DFT results

Calculations on beryllium diffusion via O-Si⁴⁺-O around site 9 (Si-O-Si bond angles of 118° and 126°) in amorphous SiO2 in the presence of an O vacancy with PET-MAD (a learned potential) yield a net energy change on hopping of 2.29 eV and a diffusion barrier of 2.44 eV.

Calculations on a Σ17(530) grain boundary in Cu, second form, with O in hole 1 with LDA (CP2K, unrelaxed, minimal basis) yield a specific resistance of 0.4207 fΩ m².

Calculations on Al hopping along Ge(for Si³⁺)-O-Si⁴⁺ at a Si(111)/SiO2 interface, model A (across 40: Si-O-Si 159°) at +1.5% strain with PET-MAD (a learned potential) yield a net energy change on hopping of 1.49 eV and a diffusion barrier of 2.75 eV.

Calculations on the SnH2 insertion step at the H3C–SiH3 bond with OrbMol (a learned potential, on PBE0 structures) yield an activation barrier for insertion of 119.82 kJ/mol and an overall reaction energy of -53.50 kJ/mol.

With r2SCAN (VASP, relaxed, arrangements: 3, test path: True), we obtain for the Si⁰–Si²⁺–O diffusion pathway for lithium at the interface between (001) silicon and SiO2 (model A, entry 10: Si–Si = 2.37 Å, Si–O–Si = 138°) subjected to +6.0% strain a net energy change on hopping of -0.577 eV and a diffusion barrier of 0.149 eV.

With r2SCAN (CP2K, on a learned potential's structure), we obtain for a Σ19(116) Cu grain boundary with C at interstitial sites 1 and 2 and at the loose substitutional site a specific resistance of 0.4343 fΩ m².

Calculations on O2 on a clean Zn monolayer on Ru(0001) under -4.5% strain with the mean of r2SCAN and BEEF-vdW yield an activation barrier for dissociation of O2 of 0.064 eV, an energy change on dissociative chemisorption of O2 of -3.22 eV and an initial work function before O2 adsorbs of 4.70 eV.

With PET-OMATPES (a learned potential), we obtain for the Co Σ11(113) grain boundary with B at interstitial site 1 a segregation energy per defect of -1.84 eV, a grain boundary energy (GBE) of -2.31 J/m^2 and a grain boundary expansion of 0.310 Å.

Calculations on a-Ti0.50Si0.50/Si contact sample #17 with Si-site B in the film (site #10, neighbors 6 × Ti, 1 × Si) with PET-MAD (a learned potential, unrelaxed) yield a bulk-to-site segregation energy of -0.759 eV.

With PET-MAD (a learned potential), we obtain for sulfur diffusion (charge q = +1) via the Si⁰–Si²⁺–O pathway at the -1.5% strained SiO2/Si(001) interface (model B, entry 55, d(Si–Si) = 2.36 Å, ∠Si–O–Si = 153°) a net energy change on hopping of 2.24 eV and a diffusion barrier of 3.21 eV.

Calculations on H3Si-OSiF3 with CCSD(T) at the basis limit yield a Si–O bond strength of 5.968 eV, an energy change on reaction with one fluorine atom of -0.563 eV and a reaction energy with a CF radical of -1.009 eV.

With a tunnelling model on r2SCAN (our DFT code, unrelaxed), we obtain for P for Si in plane 5 (site 8, with 4 Si as neighbours) at a contact of amorphous Ti0.50Si0.50 on Si, wide sample 1 a log₁₀(ρ_c in Ω·cm²) of -9.51.

With r2SCAN (our DFT code, on a learned potential's structure, coarse mesh), we obtain for a Σ5(310) grain boundary in Mo with C in hole 1 a segregation energy per defect of -2.46 eV and a grain boundary energy (GBE) of -0.653 J/m^2.

With PET-MAD (a learned potential), we obtain for a Σ5(210) grain boundary in Cu with S in hole 1 and its roomy atom taken out and its tight atom taken out, in a 4-fold cell a segregation energy per defect of -0.528 eV and a grain boundary expansion of 0.659 Å.

Calculations on O/Zn(0001) (ε = +4%) with r2SCAN (our DFT code, four layers) yield an O chemisorption energy at 1/4 ML of -2.26 eV, an incremental adsorption energy of O from 1/4 to 1/2 ML coverage of -1.98 eV, an E_ads(O) from 1/2 to 1 ML of 0.437 eV, a change in surface work function upon adsorption of 1/4 ML of 0.81 eV and a perpendicular stretch frequency ν_⊥ of O adatoms at 1/4 ML of 365 cm-1.

With MP2 (Psi4), we obtain for CF2 leaving (H3C)2(H3SiO)Si-CF3 an energy barrier of 1.564 eV and an energy of reaction (Δ_rE) of 0.745 eV.

With LDA (SIESTA, on a learned potential's structure, single-ζ), we obtain for a Σ5 twist (100) grain boundary in Mo with its roomy atom taken out a specific resistance of 0.9308 fΩ m².

Calculations on a Σ13(510) grain boundary in Cu with C in hole 3 and its roomy atom taken out and S for its tight atom with PET-MAD (a learned potential) yield a segregation energy per defect of -0.436 eV, a grain boundary energy (GBE) of 0.869 J/m^2 and a grain boundary expansion of 1.06 Å.

With RPA (VASP), we obtain for O/Be(0001) an O chemisorption energy at 1/4 ML of -4.02 eV, an incremental adsorption energy of O from 1/4 to 1/2 ML coverage of -3.65 eV and an E_ads(O) from 1/2 to 1 ML of -1.39 eV.

Calculations on the Ir Σ11(113) grain boundary with Cl at interstitial site 1 with LDA (Quantum ESPRESSO, on a learned potential's structure) yield a segregation energy per defect of -1.77 eV.

With PET-MAD (a learned potential, unrelaxed), we obtain for the As-doped a-Ti0.50(Si,Ge)0.50/Si0.5Ge0.5 contact (sample 9, dopant on Ge site 3 in plane 5, with 3 Ge and 1 Si neighbors) a bulk-to-site segregation energy of 0.0589 eV.

Calculations on the elementary P diffusion step along the O–Si⁴⁺–O linkage around site 15 (θ(Si–O–Si) = 136°, 155°) at the model C Si(110)–SiO2 interface with PET-MAD (a learned potential) yield a formation energy with the atom's chemical potential taken in crystalline Si of 3.07 eV and a net energy change on hopping of 1.11 eV.

Calculations on O/Rh(111) (ε = +3.5%) with BEEF-vdW (VASP, free layers: 2, k points: 12, layers: 4) yield an O chemisorption energy at 1/4 ML of -1.91 eV, an incremental adsorption energy of O from 1/4 to 1/2 ML coverage of -1.38 eV and an E_ads(O) from 1/2 to 1 ML of -0.893 eV.

Calculations on a Σ5(310) grain boundary in Mo with S at interstitial site 1 (2-fold supercell) with LDA (CP2K, on a learned potential's structure) yield a specific resistance of 0.8828 fΩ m².